Calculated properties

one Sb atom on free-standing pristine monolayer GaS (at the transition state for passing through) was studied in r2SCAN+rVV10, where its energy required to deform the sheet equals 4.61 eV. Within ωB97X-D3(BJ), the gas-phase ligand exchange Pt(acac)2 + Zn(C2H5)2 → Pt(C2H5)(acac) + Zn(C2H5)(acac) (acac: acetylacetonate) is found to have a new Zn–O bond length in the second product of 1.95 angstrom, a Mayer's bond order for the new zinc-oxygen bond in the second-listed product of 1.01 and a charge on the zinc centre in the second product by Hirshfeld partitioning of 0.51 e. An O atom (bonded to 1 Ga and 2 Zn at 1.83 to 1.98 Å) in InGaZnO₄ (amorphous, quench rate = 3 K/ps) (defect-free, melt-quenched sample 8) was studied in r2SCAN (remark: such values missed their lab check; a learned potential made the glass), where its ¹⁷O C_Q equals 5.70 MHz and its asymmetry parameter of the nuclear quadrupole interaction equals 0.23. H_O in hexagonal lanthanum oxide (Wyckoff 1a site with 6 La + 6 O neighbours, mean distance 2.94 Å, chemical potentials set to the elemental phases) was studied in r2SCAN with HSE06 band edges (remark: a lower state may be missing; not checked against measurements), where its defect formation energy with EF halfway between the VBM and CBM equals 3.68 eV and its stable charge state q at midgap EF equals 1 e. Within r2SCAN+rVV10, vacancy-compensated Sr-doped Pca2₁ Hf₀.₅Zr₀.₅O₂, Sr on 3.12% of cation sites and vacancies on 1.56% of O sites ((111) film, in-plane biaxial strain -2%, a single quasi-random Zr₁₆Hf₁₅SrO₆₃ configuration) (remark: not checked against measurements) is found to have a calculated energy gap (counting any defect levels) of 4.1 eV. Within transition-state theory on ωB97M-V//r2SCAN+rVV10, the reaction pyrrole → NC4H4* + H* (by N-H scission) on OH-terminated amorphous Al₂O₃ (7.2 OH nm⁻²) (1.11 nm² surface unit cell, gas-phase pressure of 10 Pa) (remark: r2SCAN+rVV10 missed its lab check on sticking probabilities; includes a surface proton's move; one patch of a glass that a learned potential made; the slab has a lower form; with estimated vibrations) is found to have a log10 of the surface reaction rate constant relative to the adsorbed state, k in s⁻¹, T = 250 °C of -0.4. CH₃N* dissociation to CH₂N* + H* over the Ru/Si-terminated CsCl-type RuSi(110) slab was studied in rev-vdW-DF2 (remark: this method missed its lab check), where its Ea from the adsorbed reactant equals 0.86 eV. Within r2SCAN+rVV10, wurtzite Al0.75Sc0.25N with B on 12.5% of the cation sites (stress-free, one quasi-random Al30Sc12B6N48 cell, single domain) (remark: this method missed its lab check) is found to have a piezoelectric coefficient d33 of 19.9 pm/V, a piezoelectric coefficient d31 of -7.1 pm/V, a piezoelectric coefficient d15 of -2.0 pm/V and a piezoelectric strain coefficient d33,f of a laterally clamped film, along c of 12.06 pm/V. The (V_N + B_Si) complex in β-silicon nitride (charge-state-specific ground-state geometry) was studied in DD-r2SCAN (remark: not checked against measurements), where its lowest diagonal component of the elastic dipole tensor in its principal axes, for charge state +2 and a Fermi level at the valence band edge (positive if it swells the crystal) equals -16.0 eV, its middle eigenvalue of the elastic dipole tensor, charge state +2, EF at the valence band maximum (positive for lattice expansion) equals 3.0 eV and its largest eigenvalue of the defect force-dipole tensor at charge +2, with the Fermi level at the valence band edge (positive when the defect expands the lattice) equals 10.6 eV. Kᵢ in alpha-quartz silica (charge-state-specific ground-state geometry) was studied in HSE06 (remark: a doubtful state; depends on the cell's size; not checked against measurements), where its lowest diagonal component of the elastic dipole tensor in its principal axes, for charge state -1 and a Fermi level at the valence band edge (positive if it swells the crystal) equals 6.7 eV, its middle eigenvalue of the elastic dipole tensor, charge state -1, EF at the valence band maximum (positive for lattice expansion) equals 7.9 eV and its largest eigenvalue of the defect force-dipole tensor at charge -1, with the Fermi level at the valence band edge (positive when the defect expands the lattice) equals 19.1 eV. the gas-phase dissociation MoClBr4 → MoClBr3 + Br was studied in ωB97M-V//ωB97X-D3(BJ) (remark: not checked against measurements), where its ΔE_diss(0 K) equals 0.97 eV. Within r2SCAN, an O atom (bonded to 2 In, 1 Ga and 1 Zn; 2.54 Å from the defect) at interstitial H (charge +1; as a hydroxyl; nearest metals Ga at 2.5 Å, Zn at 2.6 Å, Zn at 2.6 Å, Zn at 2.7 Å and Zn at 2.7 Å) in In-Ga-Zn oxide (amorphous, 1:3:2 metal atomic ratio) (remark: not checked against measurements; a learned potential made the glass; without the cell's charged background, about 0.2 eV higher per unit of positive charge; with the core hole its sign may differ) is found to have an initial-state O 1s binding energy relative to the average for oxygen in the defect-free film of 0.53 eV and an initial-state O 1s core-level shift (CLS) from the same atom's binding energy in the pristine structure of 0.06 eV. Within a collision-limit estimate on r2SCAN-D4//PBE0-D3(BJ) with Lindemann falloff, the gas-phase reaction RhF4 → RhF3 + F (remark: not checked against measurements) is found to have a lg(k_upper / s⁻¹) at 300 °C, 100 Pa of N₂ of -14.2. Within RPBE//rev-vdW-DF2, the reaction AlCl* → Al* + Cl* on Al/Sc-terminated Al3Sc(111) is found to have an Ea from the adsorbed reactant of 0.49 eV and an Ea,app (from the gas-phase reactant) of -1.31 eV. The reaction GeH4(g) + H* → GeH3* + H2(g) (exchange with a surface group; the molecule's Ge atom gives one of its own H atoms to the leaving group, and takes the surface's) at a surface Si atom on H-covered Si(001)-2×1, with one C atom just under the site (2.36 nm² cell) was studied in RPBE//r2SCAN+rVV10 (remark: not checked against measurements), where its E_ads before reaction (negative = bound) equals 0.19 eV, its reaction energy ΔE, separated reactants → separated products equals 0.04 eV, its energy of reaction from isolated reactants to adsorbed products, before any product desorbs equals 0.07 eV and its desorption energy of the gas-phase product equals -0.03 eV. the HCOOH/NiAl(110) adsorption system with a bare substrate (molecular adsorbate, areal density 1.08 nm⁻²) was studied in r2SCAN+rVV10, where its slab deformation energy equals 0.27 eV, its distortion energy of the adsorbate, E_dist,ads equals 3.22 eV, its adsorbate-surface interaction energy E_int at the adsorbed geometry equals -4.40 eV, its non-local van der Waals contribution to the adsorption energy equals -0.25 eV, its change in zero-point energy upon adsorption equals 0.01 eV and its highest harmonic ν̃ of the adsorbate equals 3653 cm⁻¹.